DFT results

[HSE06 hybrid DFT] In2GaAs2Sb(100) surface (I-4m2), 4.3 Å thick film (remark: doubtful: it includes the strain energy of another functional's geometry): surface energy = 0.39 J/m²
[HISS] BaPdIn (P-62m), (10-10) surface, 20.1 Å film (remark: doubtful: it includes the strain energy of another functional's geometry): surface energy = 0.52 J/m²
[HSE06 hybrid DFT] Pd3AuSb8 (R-3), (0001) surface, 3.8 Å film (remark: doubtful: it includes the strain energy of another functional's geometry): surface energy = 0.43 J/m²
[r²SCAN+D4] CuBiS2 (Fdd2), (100) surface, 7.6 Å film: surface energy = 0.30 J/m²